| Crystal | Space group | Theory | Result |
|---|---|---|---|
| PdZn5Zr6 | Immm | r2SCAN meta-GGA | (ρλ)_max (worst transport axis) 54.6 ×10⁻¹⁶ Ω m² |
| S3TeTi2 | Pm | r2SCAN+rVV10 | (ρλ)_max (worst transport axis) 301 ×10⁻¹⁶ Ω m² |
| Mg2Sr5Zn | Pbam | r2SCAN meta-GGA | (ρλ)_max (worst transport axis) 72.2 ×10⁻¹⁶ Ω m² |
| In3Nb3Rh2 | P-62m | r2SCAN meta-GGA | (ρλ)_max (worst transport axis) 29.7 ×10⁻¹⁶ Ω m² |
| Au5MgZn | P4/mmm | r2SCAN meta-GGA | (ρλ)_max (worst transport axis) 11.7 ×10⁻¹⁶ Ω m² |
| Ga2LaZn2 | I4/mmm | r2SCAN meta-GGA | (ρλ)_max (worst transport axis) 18.2 ×10⁻¹⁶ Ω m² |
| LaNiRhSnP | P4/nmm | r2SCAN meta-GGA | (ρλ)_max (worst transport axis) 18.8 ×10⁻¹⁶ Ω m² |
| W6Mn7 | R-3m | r2SCAN meta-GGA | (ρλ)_max (worst transport axis) 29.0 ×10⁻¹⁶ Ω m² |
| AlMg2Sc | Pmmm | r2SCAN meta-GGA | (ρλ)_max (worst transport axis) 19.8 ×10⁻¹⁶ Ω m² |
| Ga3IrNb12 | Pmmm | r2SCAN meta-GGA | (ρλ)_max (worst transport axis) 17.1 ×10⁻¹⁶ Ω m² |
| Al5La4Ni2 | P2/m | r2SCAN meta-GGA | (ρλ)_max (worst transport axis) 27.9 ×10⁻¹⁶ Ω m² |
| AsTe | P-3m1 | r2SCAN+rVV10 | (ρλ)_max (worst transport axis) 568 ×10⁻¹⁶ Ω m² |
| Ag3Ga5 | Pmm2 | r2SCAN meta-GGA | (ρλ)_max (worst transport axis) 12.6 ×10⁻¹⁶ Ω m² |
| Ti3W3B4 | Amm2 | r2SCAN meta-GGA | (ρλ)_max (worst transport axis) 25.0 ×10⁻¹⁶ Ω m² |
| Au12In3Mg | P4/mmm | r2SCAN meta-GGA | (ρλ)_max (worst transport axis) 10.7 ×10⁻¹⁶ Ω m² |
| Co3Fe5 | Immm | r2SCAN meta-GGA | (ρλ)_max (worst transport axis) 13.1 ×10⁻¹⁶ Ω m²; spin polarization of the current 84 % |